RPBE run on Co diffusion along the coincidence interface of Ir(111) with Ti-terminated TiN(111), matched at 16:13 surface cells, rotated by 13.9°, TiN strained by 0.8% and 0.8% (remark: the same calculation in r2SCAN missed its lab check; an idealized interface) finished: Em of the Co–vacancy complex on Ir sites, ∥ [-101] = 2.40 eV, Em of the Co–vacancy complex on Ir sites, ∥ [1-21] = 2.40 eV